Compound; Symmetry; Theory; Remark; Energy of formation [eV/atom]
rhombohedral Ga3Al2Sb3Bi2; R3m; DFT (LDA); doubtful: it includes the strain energy of another functional's geometry; -0.1